Simulation summary

The (100) surface plane of marcasite-type ruthenium diantimonide (Pnnm) (15.0 Å slab) was studied in GGA-PBE, where its workfunction equals 4.54 eV. A 2D form of Ga6Te2SSe3 was studied in r²SCAN, where its mean in-plane stiffness (2D Young's modulus) equals 73.37 N/m. A 2D form of GeBi2Te4 (R3m) (thickness 1 layer) was studied in DFT-LDA (remark: doubtful), where its electron affinity equals 4.36 eV. Within GGA-PBEsol, the (001) surface plane of SnGeO4 (P-42_1m) (18.3 Å slab) is found to have an ionization potential of 5.86 eV. Cs6TeSF2 (Fm-3m) was studied in SevenNet-0+D3(BJ) (machine-learned potential) (remark: doubtful: the cell and its end members may not have kept one structure), where its ΔE_mix vs. Pm-3m Cs3TeF and Pm-3m Cs3SF equals 5.784 meV/atom. Within PET-OMAD-S (machine-learned potential), CuAu-ordered Ga2AsP is found to have a bulk modulus B0 of 71 GPa. Within r²SCAN, the (100) surface plane of D023-ZrGa3 (I4/mmm) (10.0 Å slab) is found to have a DOS near EF (about ±0.2 eV) of 0.364 states/eV per atom. Pb6CdHgSe2Te6 (Imm2) was studied in PET-OMat-S (machine-learned potential), where its bulk modulus B0 equals 23 GPa. Within GGA-PBEsol, the (001) surface of Co2GeSi (P21) (9.1 Å film) (remark: doubtful: it includes the strain energy of another functional's geometry) is found to have an E_surf of 2.33 J/m^2. Within r²SCAN, Hg substituting for In (HgIn) in Ga2InN3 (P3m1) (1 out of 4) (remark: doubtful: it includes the strain energy of another functional's geometry) is found to have a ΔE_sub of 3.58 eV. Measurements on BN (cubic, F-43m) find an electron affinity of -0.3 eV. A 2D form of boron nitride (P-6m2) (4-layer) was studied in DFT-LDA (remark: doubtful), where its electron affinity equals 1.93 eV. GaAl4AsSb4 (P1) was studied in PET-OMat-S+D3(BJ) (machine-learned potential), where its formation enthalpy equals -0.12 eV per atom. The (100) surface plane of InGa2Sb3 (I-4m2) (4.4 Å slab) was studied in PBEsol+D3(BJ) (remark: doubtful: it includes the strain energy of another functional's geometry), where its E_surf equals 0.66 J/m^2. Within SCAN, Sn4Ge3 (C2/m) (remark: doubtful: it includes the strain energy of another functional's geometry) is found to have a formation enthalpy of 0.26 eV per atom. Within SevenNet-0 (machine-learned potential), the neutral Mn vacancy (VMn) in SrMn2As2 (P-3m1) (pure-element reservoirs, 30-atom supercell) (remark: not the ground state) is found to have a ΔEf of 0.34 eV. Within SCAN, Cs2Pb2IBr5 (I4/mmm) (remark: doubtful: the cell and its end members may not have kept one structure) is found to have a ΔE_mix vs. Pm-3m CsPbBr3 and Pm-3m CsPbI3 of 4.125 meV/atom. Hg4SnGeSe8 (C2) was studied in PET-OMAD-S (machine-learned potential), where its Hill shear modulus equals 16.75 GPa, its Hill-averaged Young's modulus equals 42.48 GPa, its highest Gamma-point phonon wavenumber of the calculated cell equals 266.8 cm-1, its ΔE_mix vs. I-4 Hg2SnSe4 and I-4 Hg2GeSe4 equals 2.504 meV/atom, its νH equals 0.268 and its polycrystalline longitudinal sound velocity equals 2.712 km s⁻¹. Within revPBE, the (11-20) surface plane of layered hexagonal aluminum nitride (16.5 Å slab) (remark: doubtful: it includes the strain energy of another functional's geometry) is found to have an E_surf of 1.76 J/m^2. Cs2LiAgCl4 (P4mm) was studied in PBE+D3(BJ), where its bulk modulus B0 equals 19 GPa. Within WC, InGaAlAs3 (Imm2) (remark: doubtful: it includes the strain energy of another functional's geometry) is found to have a formation enthalpy of -0.33 eV per atom. In the lab, SiO2 (amorphous) shows a mean surface energy of 0.26 J/m² (siloxane (Si-O-Si) surface). Within DFT-LDA, the (110) surface plane of rutile-type silica (11.8 Å slab) (remark: doubtful: it includes the strain energy of another functional's geometry) is found to have an E_surf of 1.82 J/m^2. Within r²SCAN, the (001) surface plane of Ba2IrO4 (I4/mmm) (13.1 Å slab) is found to have a DOS near EF (about ±0.2 eV) of 0.499 states/eV per atom. The (010) surface plane of BeHgZnTe3 (Cm) (4.3 Å slab) was studied in r²SCAN, where its electron affinity equals 3.41 eV. Hf3CrN4 (P4/mmm) was studied in GGA-PBEsol, where its volume equals 10.8 Å³/atom.